Simulation summary

r2SCAN ΔSCF on r2SCAN+rVV10 geometries run on bare Co(0001), surface Co atom (bonded to 9 Co, and to Cl of the adsorbate; 0.1 Å above the adsorbate-free surface's top heavy atom) beside intact adsorbed SiMe3Cl, coverage 1.19 per nm² (remark: its lab check passed, but had no case like this; at best metastable, as a reacted form is lower; about the mean of a spin-split line) finished: core-level Co 2p3/2 binding-energy shift (relative to the substrate's own line) = -0.18 eV, initial-state part of the Co 2p3/2 shift (relative to the substrate's own line) = -0.23 eV, final-state (screening) part of the Co 2p3/2 shift (relative to the substrate's own line) = 0.05 eV
r2SCAN ΔSCF on r2SCAN+rVV10 geometries run on CoSi₂(111) (bare, Si-Co-Si termination), surface Co atom (bonded to 7 Si, and to O of the adsorbate; 0.5 Å below the adsorbate-free surface's top heavy atom) beside intact adsorbed OH, adsorbate coverage of 0.91 per nm² (remark: its lab check passed, but had no case like this) finished: core-level Co 2p3/2 binding-energy shift (relative to the substrate's own line) = -0.34 eV, initial-state part of the Co 2p3/2 shift (relative to the substrate's own line) = -0.11 eV, final-state (screening) part of the Co 2p3/2 shift (relative to the substrate's own line) = -0.23 eV